Calculations on Mg3Ag4In (space group R-3m, rhombohedral) (+1% (0001) biaxial strain, out-of-plane dimension fixed) with r2SCAN meta-GGA yield an electronic density of states near the Fermi level (within about 0.2 eV) of 0.243 states/eV per atom, an E(ε) − E(0) of 2.118 meV per atom and an average in-plane normal stress (+ tensile, − compressive) of 1.805 GPa.
With DFT-LDA, we obtain for SrCaZr2O6 (space group P4/mmm) a calculated band-gap energy of 3.31 eV.
With rev-vdW-DF2, we obtain for Cu3GeO4 (space group Cm, monoclinic) a formation energy per atom of -0.71 eV/atom.
With PET-OMAD-S+D3(BJ) (machine-learned potential), we obtain for Ga2TeSe (space group P-6m2) (remark: without LO-TO splitting) a top zone-centre optical mode of 298 1/cm.
With DFT (PBEsol), we obtain for Zn3S2Se (space group P3m1) a CBM effective mass of 0.14 m₀.
Calculations on WO3 (space group Pm-3m) (+3% uniaxial strain along [111]) with DFT (PBE) yield an E(ε) − E(0) of 7.477 meV per atom and a uniaxial normal stress (compression negative) of 5.869 GPa.
With PET-MAD-S 1.6 (machine-learned potential), we obtain for Sc3Al2N5 (space group R-3m, rhombohedral) a V/N of 10.1 Å³ per atom.
Calculations on Ni2Cu3 (space group I4/mmm, tetragonal) (ε_[110] = +2%, uniaxial) with MEAM (force field) yield an E(ε) − E(0) of 1.461 meV per atom and a uniaxial normal stress (compression negative) of 2.094 GPa.
Calculations on LaTaO4 (space group P-4m2, tetragonal) (under 4.5 GPa pressure) with DFT (PBEsol) yield a direction-averaged hole mass m_h (harmonic mean) of 2.549 m₀.
Calculations on CaCu5-type LaCo5 (space group P6/mmm, hexagonal) with AM05 (remark: doubtful) yield an electronic density of states near the Fermi level (within about 0.2 eV) of 1.587 states/eV per atom.
Calculations on AgAl3 (space group Cmmm, orthorhombic) with DFT (PBEsol) yield a V/N of 16.3 Å³ per atom.
Calculations on ZrNF (space group F-43m) (-1% uniaxial strain along [001]) with DFT (PBE) yield a calculated band-gap energy of 3.19 eV.
Calculations on an isolated sheet of Pt3S3Te2Se (ε_biax = -1% in plane) with DFT (PBE) (remark: doubtful) yield an ionization energy of 4.99 eV.
Calculations on BaCaHfTiO6 (space group I-4, tetragonal) (under 2.5 GPa pressure) with DFT-LDA yield a CBM effective mass of 1.83 m₀.
Calculations on an isolated sheet of InTe with HSE03 yield an electron affinity χ of 3.90 eV.
Calculations on ThGeO4 (space group I41/amd) (-2% uniaxial strain along [100]) with r2SCAN meta-GGA yield a low-frequency dielectric constant of 13.5.